Calculated properties

crystal, system, theory, remark, transition level above valence band of 4H-SiC (0/-1) [eV], transition level below conduction band of 4H-SiC (0/-1) [eV], transition level above valence band of amorphous SiO2 (0/-1) [eV], transition level below conduction band of amorphous SiO2 (0/-1) [eV]
interstitial O near the interface of SiO2 on 4H-SiC(11-20), "0.0 Å into the amorphous SiO2 from interface 1, bonded to 3 Si at charge +2, bonded to 2 Si at charge -2", HSE06, one site in one model; one charge is only metastable; the defect moves or rebonds away from this site; this method missed its lab check, 3.53, -0.40, 5.94, 1.53